compound & space group & functional & calculated direct band gap [eV] & calculated band gap including spin-orbit coupling [eV] \\
\hline
NaMgScGe$_{2}$Se$_{6}$ & P312 & DFT-HSE06 & 2.47 & 2.36 \\
RbB$_{4}$CN$_{3}$ & Cmcm & DFT-HSE06 & 2.28 & 2.28 \\
CsK3Si2As4 & C2/m & DFT-HSE06 & 2.17 & 1.71 \\
LiAlGe$_{2}$Se$_{4}$ & P2$_{1}$/c & DFT-HSE06 & 2.45 & 2.30 \\